Computed values

compound; space group; system; theory; remark; result
InP(110) (clean surface); -; O atom (bonded to C, and to In of the surface) of intact adsorbed acetic acid, 0.68 nm⁻² coverage; PBEsol ΔSCF on r2SCAN+rVV10 geometries; "its lab check passed, but had no case like this; less sure, as electrons probably drifted into a level that the hole pulls down"; O 1s core-level binding energy (CLBE, from the surface's pre-adsorption vacuum level, aligned to one measured peak) 537.56 eV
TiAl3 intermetallic; #139; Ge substitutional on Ti, chemical-potential range limited by precipitation of the pure elements or by vacancies forming spontaneously, without other compounds as competing phases; PBEsol on r2SCAN geometries; not checked against measurements; "dissolution energy of Ge from bulk Ge (Ti-rich) 2.57 eV; dissolution energy of Ge from bulk Ge (Al-rich) 0.96 eV"
a free-standing (101) film of 7 cation layers cut from non-polar orthorhombic (Pbcn) ZrO2; -; indexed on a 5.0 × 5.6 × 5.2 Å cell, bare; one-shot HSE06 on r2SCAN+rVV10 orbitals and geometries; "not checked against measurements; the Pbcn crystal isn't quite a minimum"; "surface energy σ (mean of both faces) 1.47 J/m²; energy above the bulk monoclinic (P21/c) polymorph 639.9 meV per cation"
In-Ga-Zn oxide (amorphous, 1:1:2 metal atomic ratio); -; "O atom (neighbours Zn at 1.88 Å (which has 4 O), Zn at 1.90 Å (4 O), In at 2.13 Å (5 O); 3.12 Å from the defect) at an O vacancy holding one H (charge -1; as H on metal; the missing O was bonded to 1 In, 1 Ga and 2 Zn; nearest metals Zn at 2.1 Å, In at 2.3 Å, Zn at 2.3 Å, Ga at 2.5 Å and Ga at 3.4 Å)"; LAK on r2SCAN geometries; "such values missed their lab check; a learned potential made the glass; metals trap two of the electrons, and in HSE06 such forms are almost never as stable as charge +1; includes a lasting rearrangement of the glass"; "C_Q(¹⁷O) 3.11 MHz; quadrupole asymmetry parameter η 0.72"
Zr at the Mo/SiO2 coincidence phase boundary, (110) plane of Mo against the O-terminated (0001) plane of α-quartz SiO2; -; most stable site, solute coverage 1 atom per 1.19 nm², 17:6 coincidence cell, 4.7° rotation, SiO2 strained -0.9% and -4.3%; r2SCAN meta-GGA; "an idealized interface, with no sites tried inside the SiO2; the partner has distorted"; "distance from the Zr solute to the nearest O atom 2.19 angstrom; distance from the Zr solute to the nearest Mo atom 2.78 angstrom; distance from the Zr solute to the nearest Si atom 2.87 angstrom; Bader charge of the zirconium solute 1.66 e; Zr solute Voronoi volume 15.4 Å3"
Zn-doped GaN in the planar-constrained layered hexagonal phase (12.5% cation substitution, compensating vacancies at 4.17% of N sites); -; stress-free, Ga42Zn6N46 SQS supercell, one configuration; DFT-LDA; not checked against measurements; "a lattice parameter 3.307 angstrom; cell length c 4.614 angstrom"
bare Si(100) slab with p(2×2) dimer buckling; -; O atom (bonded to C) of intact adsorbed CO, 0.85 nm⁻² coverage; r2SCAN on r2SCAN+rVV10 geometries; -; Bader atomic charge q(O) in the electronic ground state -1.07 e
butanal adsorbed on bare θ-TaN(0001), ending in Ta; -; coverage 1.12 per nm², intact; vdW-DF2; "the same calculation in r2SCAN+rVV10 missed its lab check; the surface is metastable, as it has a lower form"; adsorption energy E_ads (negative = exothermic) -2.38 eV
gaseous ReOF; -; name: fluorooxorhenium; ωB97M-V//ωB97X-D3(BJ); -; "Re 6s contribution to the orbital occupied by the extra electron at the optimized anion geometry 68 %; Re 5d contribution to the orbital occupied by the extra electron at the optimized anion geometry 26 %; rms radius of the anion orbital holding the extra electron after geometry relaxation 1.8 angstrom"
amidinate-to-amidine conversion on Co(0001) (iPr-amd* + CH3CH2OH* → HiPr-amd* + CH3CH2O*); -; HiPr-amd: N,N'-diisopropylacetamidine, iPr-amd: N,N'-diisopropylacetamidinate; rev-vdW-DF2; -; "O-H separation at the saddle point for the dissociating bond 1.17 angstrom; nitrogen-hydrogen distance in the activated complex (bond being formed) 1.33 angstrom; imaginary frequency of the transition state (magnitude, rigid slab) 692 cm-1; net QTAIM charge on the adsorbate in the transition state -0.57 e; ZPE correction to the forward barrier -0.09 eV"
unimolecular gas-phase decomposition of Bi(SH)3 to Bi(SH)2 + SH; -; -; r2SCAN-D4//ωB97X-D3(BJ); not checked against measurements; bond dissociation energy at 0 K 2.28 eV
bare (100)-oriented TiN surface; -; ordered monolayer of the thiol C12H26S (R-SH → RS* + ½ H2, R = dodecyl), areal density 4.48 nm⁻², 2-molecule supercell; rev-vdW-DF2; "this kind of calculation missed its lab check; such changes were mostly too negative"; ΔΦ 0.87 eV
YNiAl4 intermetallic; #63; geometry optimized at the r²SCAN level, axis convention a < c < b; DFT (PBEsol); -; areal ballistic conductance for transport normal to the (111) plane 0.519 ×10¹⁵ S/m²
nickel silicide (NiSi); #62; vacancy-mediated Sn diffusion, substitutional on the Si site, paired with a Si vacancy, b < a < c setting, chemical potentials limited by the elemental phases or spontaneous vacancy formation, competing compounds neglected; RPBE on r2SCAN geometries; "the same calculation in r2SCAN missed its lab check; an upper bound; diffusion in real samples may be far faster"; "Ea for diffusion, equilibrium cv, Ni-rich 1.62 eV; Ea for diffusion, equilibrium cv, Si-rich 2.55 eV"
OH⁻-induced splitting of SiF3-OSi(OH)F2 (SiO2 model cluster) at its Si–O bond under aqueous conditions; -; associative attack at 1 molar etchant, with 3 more water molecules included explicitly; r2SCAN-D4/SMD//B3LYP-D4; this method missed its lab check; "ΔG‡(25 °C, largest rise from reactants or any earlier minimum) 54.0 kJ/mol; log10 of the per-bond transition state theory rate in s⁻¹ at 25 °C in 1 M etchant 3.3"
gas-phase ion-pair formation e⁻ + Se(OMe)2 → Se(OMe)⁻ + OCH3⁺ (rearranged) + e⁻; -; -; B2GP-PLYP-D3(BJ)//ωB97X-D3(BJ); not checked against measurements; thermochemical threshold Eth(0 K) 7.80 eV